DFT results

## Pt3Au6ZnHg2 (space group Cmm2), +2% biaxial strain in the (100) plane
GAM results
DOS within ~0.4 eV of E_F: 0.340 states/eV per atom
E(ε) − E(0): 3.635 meV per atom
avg. in-plane stress (+ = tension): 1.698 GPa

## SnAlSc6C2 (space group Fm-3m)
rSCAN results
DOS within ~0.4 eV of E_F: 0.332 states/eV per atom

## AlIrO4 (space group I4_1md)
HSE06 hybrid DFT results
DOS within ~0.4 eV of E_F: 0.161 states/eV per atom
modulus of rigidity (Hill average): 134.6 GPa
Young's modulus E in the Hill approximation: 345.5 GPa
elastic stiffness coefficient c11: 532.5 GPa
elastic stiffness coefficient c12: 68.52 GPa
elastic stiffness coefficient c13: 174.5 GPa

## Ta2PtAl3 (space group P63/mmc)
WC results
DOS within ~0.4 eV of E_F: 0.386 states/eV per atom

## Fe2P-type Pd2Ge
r2SCAN+rVV10 results
DOS within ~0.4 eV of E_F: 0.230 states/eV per atom

## OsFeMn2Si8 (space group I4/mmm)
AM05 results
DOS within ~0.4 eV of E_F: 0.451 states/eV per atom

## Hf2ZrS2Te2Se2 (space group C2/m)
DFT-LDA results
DOS within ~0.4 eV of E_F: 0.200 states/eV per atom

## BiNi4Mn4Sb3 (space group P-43m)
HSE06 hybrid DFT results
DOS within ~0.4 eV of E_F: 0.279 states/eV per atom
largest single-site spin moment (m_max): 4.316 μB

## LuScTi4Co6 (space group I4/mmm), at 7.5 GPa
vdW-DF results
DOS within ~0.4 eV of E_F: 0.976 states/eV per atom
degree of spin polarisation around E_F: 4.19 %
largest single-site spin moment (m_max): 0.455 μB

## MnTaS4 (space group P2/m)
HSE06 hybrid DFT results
DOS within ~0.4 eV of E_F: 0.194 states/eV per atom
degree of spin polarisation around E_F: 70.67 %
largest single-site spin moment (m_max): 3.886 μB

## Al6PdCuSr2 (space group Amm2)
LDA (VWN) results
DOS within ~0.4 eV of E_F: 0.421 states/eV per atom

## Sn2La4Ca2CN (space group I4/mmm)
DFT (PBEsol) results
DOS within ~0.4 eV of E_F: 0.350 states/eV per atom
modulus of rigidity (Hill average): 47.07 GPa
Young's modulus E in the Hill approximation: 114.7 GPa
frequency of the highest optical mode at Γ in the computed cell: 400.4 cm^-1
VRH Poisson's ratio: 0.218
polycrystalline longitudinal sound velocity: 4.732 km/s